cubic Laves phase ZrCo2 by hybrid DFT (HSE06) → calculated energy band gap 0.0 eV
SrMgAsBr (space group #129) by DFT-LDA → calculated energy band gap 1.3 eV
Mg2RuGa3 (space group #166), -1% (0001) biaxial strain by hybrid DFT (HSE06) → calculated energy band gap 0.0 eV
InAu2AsS4 (space group P1), on the lattice of InAu2AsSe4 by evGW0@r2SCAN → calculated energy band gap 2.2 eV
Pt5GaP (space group #123), ε_[110] = -1.5%, uniaxial by hybrid DFT (HSE06) → calculated energy band gap 0.0 eV
B3 beryllium monosulfide, +3% (001) biaxial strain by hybrid DFT (HSE06) → calculated energy band gap 3.8 eV [lab value: unstrained BeS (F-43m): band gap = 5.5 eV]
SiTe2 (silicon ditelluride) (space group #72), -0.75% (001) biaxial strain by r2SCANh → calculated energy band gap 0.8 eV
ZrIrBi (space group F-43m), on the lattice of ZrIrSb by hybrid DFT (HSE06) → calculated energy band gap 1.4 eV
ReMo2S3Se2Te (space group #8) by r2SCAN+D3(BJ) → calculated energy band gap 0.0 eV
Ga2AlPSb2 (space group #119) by r2SCAN0 → calculated energy band gap 2.0 eV
AgBiF4 (space group #141) by AK13 → calculated energy band gap 4.2 eV
SnSi3 (space group #156), at p = 2 GPa by hybrid DFT (HSE06) → calculated energy band gap 0.5 eV
Cs4TlF5 (space group #79) by HISS → calculated energy band gap 6.3 eV
GaB4P4Sb (space group Imm2) by WC → calculated energy band gap 0.0 eV
W3Zn2CdAl6 (space group Fmmm) by DFT-LDA → calculated energy band gap 0.0 eV
Ti2TaVMn (space group #42) by DFT (PBEsol) → calculated energy band gap 0.0 eV
HfIr2In (space group #123) by HISS+SOC → calculated energy band gap 0.0 eV
Au4SnPbSb4 (space group #12) by DFT (r2SCAN) → calculated energy band gap 0.0 eV
Ga2Al3P3Sb2 (space group #160) by r2SCAN+SOC → calculated energy band gap 0.0 eV
Pt2Si (space group I4/mmm), -1.2% biaxial strain in the (100) plane by BLYP → calculated energy band gap 0.0 eV
Cu3Sn2 (space group #12) by DFT (PBEsol) → calculated energy band gap 0.0 eV
TlCoCl3 (thallium cobalt trichloride) (space group #194), -2.4% (10-10) biaxial strain, out-of-plane dimension fixed by hybrid DFT (HSE06) (remark: doubtful) → calculated energy band gap 3.0 eV
SrPdZn3 (space group I4mm) by AM05 → calculated energy band gap 0.0 eV
PdPt2Sb2 (space group #166), ε_[1-100] = -2%, uniaxial by hybrid DFT (HSE06) → calculated energy band gap 0.0 eV